First-principles data

α-cristobalite SiO2(101) with 4.9 single silanols per nm², etch step (*NH)2(*O)SiF + HCl(g) → (*NH)2SiClF + *OH (HCl breaking the Si-O back bond; NH in place of two of the site's O neighbours), 1.63 nm² cell by r²SCAN+rVV10 (remark: not checked against measurements) => energy of adsorption before reaction (negative = favourable) -0.50 eV, energy of reaction (infinitely separated reactants to product) 0.38 eV, E(product) − E(separated reactants) at the best site found 0.31 eV
2×1-reconstructed clean Si(001) surface at +1.5% biaxial in-plane strain, reaction SiH3CH3(g) → SiH2CH3* + H* (dissociative adsorption) at the two atoms of one dimer (bare Si and bare Si), 2.44 nm² cell by r²SCAN+rVV10 (remark: not checked against measurements) => ΔE_ads before reaction (negative if bound) -0.58 eV, E_rxn (product vs. separated reactants) -2.38 eV
amorphous Ta2O5 with 4.7 OH per nm², reaction O-H* + AlMe2(OiPr) → O-AlMe(OiPr)* + CH4 (first ligand exchange), 1.27 nm² cell by RPBE//r²SCAN+rVV10 (remark: not checked against measurements; one patch of a glass that a learned potential made) => ΔE_ads before reaction (negative if bound) -1.00 eV, energy change on going from the separated reactants to the separated products -2.46 eV, ΔE_rxn from the separated reactants to the adsorbed products, prior to desorption -2.21 eV, desorption energy of the gas-phase product -0.25 eV
a-Al₂O₃ surface, F surface density 7.2 nm⁻², ligand transfer F* + SiCl3(CH3) → Cl* + SiFCl2(CH3), which hands Cl to a top Al atom (originally bonded to 2 O and 2 F), 1.11 nm² cell by HSE06-D3(BJ)//r²SCAN+rVV10 (remark: not checked against measurements; one patch of a glass that a learned potential made; the surface is metastable, as it has a lower form) => adsorption energy of the reactant in the initial state, negative when bound -0.81 eV, energy change of reaction, separated reactants to products after desorption -0.29 eV, ΔE_rxn (separated reactants → adsorbed products, before desorption) -0.85 eV, desorption energy of the volatile product 0.55 eV
H-precovered Si(001)-(2×1), reaction site excepted, with one C atom as the nearest non-bonded top-layer neighbour of like type, reaction Ge2H6(g) → GeH3* + GeH3* (dissociative adsorption) at the two atoms of one dimer (bare Si and bare Si), 2.36 nm² cell by rev-vdW-DF2//r²SCAN+rVV10 (remark: not checked against measurements) => ΔE_ads before reaction (negative if bound) -0.45 eV, E(product, best site found) − E(separated reactants) -2.46 eV
Si₀.₅Ge₀.₅(100)-2×1 with one H saturating the dangling bond of each dimer atom, etch step (*Ge)2(*GeH)SiF + HF(g) → (*Ge)(*GeH)SiF2 + *GeH (HF breaking the Si-Ge back bond), at the Si that starts bonded to F at 1.61, Ge at 2.38, Ge at 2.39 and Ge at 2.45 Å, whose 2.39 Å bond breaks, 1.22 nm² cell by HSE06-D3(BJ)//r²SCAN+rVV10 (remark: not checked against measurements; one random arrangement of the alloy) => energy of adsorption before reaction (negative = favourable) -0.32 eV, energy of reaction (infinitely separated reactants to product) -0.62 eV
bare RuAl(110), etch step SF6(g) → F (on 1 Al) + SF5 (on 2 Ru), where the SF5 is held only through its F, with no bond from its S to the surface (SF6 breaking its S-F bond), 1.00 nm² cell by RPBE//r²SCAN+rVV10 (remark: not checked against measurements; its electronic state is in doubt; r2SCAN+rVV10's magnetism here may be an artefact) => adsorption energy of the reactant in the initial state, negative when bound 0.17 eV, product energy with respect to the separated reactants -2.31 eV
Ru(0001), with a quarter layer of O in hcp hollows (2×2), etch step *Ru + *OH + HF(g) → *Ru-F + H2O(g) (HF turning OH into H2O; once the site has reacted with 1 HF), 1.01 nm² cell by rev-vdW-DF2//r²SCAN+rVV10 (remark: not checked against measurements) => adsorption energy of the reactant in the initial state, negative when bound -0.17 eV, energy change of reaction, separated reactants to products after desorption 0.36 eV, reaction energy from the separated reactants to the separated products, at the best site found 0.24 eV, ΔE_rxn (separated reactants → adsorbed products, before desorption) -1.00 eV
hydrogen-covered germanium (001) 2×1 surface, reaction Ge2H6(g) + H* → GeH3* + GeH4(g) (exchange with a surface group; the molecule's Ge atom gives one of its own H atoms to the leaving group, and takes the surface's) at a surface Ge atom, 2.56 nm² cell by HSE06-D3(BJ)//r²SCAN+rVV10 (remark: not checked against measurements) => ΔE_ads before reaction (negative if bound) -0.57 eV, energy change on going from the separated reactants to the separated products -0.39 eV, ΔE_rxn from the separated reactants to the adsorbed products, prior to desorption -0.72 eV, desorption energy of the gas-phase product 0.33 eV
H-covered GaN(000-1), reaction Al(CH3)3(g) + H* → Al(CH3)2* + CH4(g) (exchange with a surface group; the molecule's C atom bonds to the surface group's H atom, and the rest of the molecule stays on the surface) at a surface N atom, H on three top atoms in four, 1.05 nm² cell by ωB97M-V//r²SCAN+rVV10 (remark: not checked against measurements) => ΔE_ads before reaction (negative if bound) -2.38 eV, energy change on going from the separated reactants to the separated products -1.68 eV, ΔE_rxn from the separated reactants to the adsorbed products, prior to desorption -1.90 eV, desorption energy of the gas-phase product 0.22 eV
hydroxylated rutile SnO2(110), with 4.7 terminal OH and 4.7 bridging OH per nm², reaction O-H* + InCl3 → O-InCl2* + HCl (first ligand exchange), 1.29 nm² cell by ωB97M-V//r²SCAN+rVV10 (remark: not checked against measurements; sensitive to the slab's thickness) => ΔE_ads before reaction (negative if bound) -1.86 eV, reaction energy at the most stable site found, from separated reactants to separated products -0.75 eV
clean Si₀.₂₅Ge₀.₇₅(001)-(2×1) strained to Si (−3.0%), reaction PH3(g) → PH2* + H* (dissociative adsorption) at the two atoms of one dimer (bare Si and bare Si), 2.36 nm² cell by rev-vdW-DF2//r²SCAN+rVV10 (remark: not checked against measurements; one random arrangement of the alloy) => ΔE_ads before reaction (negative if bound) -1.01 eV, E_rxn (product vs. separated reactants) -1.99 eV
hydroxylated wurtzite ZnO(0001) (5.6 bridging OH nm⁻²), reaction O-H* + HfCl4 → O-HfCl3* + HCl (first ligand exchange), 1.08 nm² cell by ωB97M-V//r²SCAN+rVV10 (remark: not checked against measurements; a more strongly bound state lies off this path; the polar slab has an unscreened field) => ΔE_ads before reaction (negative if bound) -3.76 eV
hydroxylated beta-Ga₂O₃ (010) surface with 5.8 terminal and 5.8 bridging OH groups per square nanometre, reaction O-H* + ZnMe2 → O-ZnMe* + CH4 (first ligand exchange), 1.37 nm² cell by HSE06-D3(BJ)//r²SCAN+rVV10 (remark: not checked against measurements) => ΔE_ads before reaction (negative if bound) -0.74 eV, energy change on going from the separated reactants to the separated products -1.95 eV, ΔE_rxn from the separated reactants to the adsorbed products, prior to desorption -2.10 eV, desorption energy of the gas-phase product 0.15 eV
TiN(111), with a full layer of O in the places of the next N, and H on one O in three, reaction O-H* + SiMe3(NMe2) → O-SiMe3* + HNMe2 (first ligand exchange), 0.93 nm² cell by r²SCAN+rVV10 (remark: not checked against measurements) => ΔE_ads before reaction (negative if bound) -1.21 eV, energy change on going from the separated reactants to the separated products -0.77 eV, reaction energy at the most stable site found, from separated reactants to separated products -0.92 eV, ΔE_rxn from the separated reactants to the adsorbed products, prior to desorption -1.32 eV, desorption energy of the gas-phase product 0.55 eV
AlN (10-10) surface, NH₂:Al = 1:1 and H:N = 1:1 in the top layer, NH₂ on Al and H on N, reaction N-H* + WF6 → N-WF5* + HF (first ligand exchange), 0.93 nm² cell by ωB97M-V//r²SCAN+rVV10 (remark: not checked against measurements; other bonds change too) => ΔE_ads before reaction (negative if bound) -1.37 eV, energy change on going from the separated reactants to the separated products -1.14 eV, ΔE_rxn from the separated reactants to the adsorbed products, prior to desorption -1.59 eV, desorption energy of the gas-phase product 0.45 eV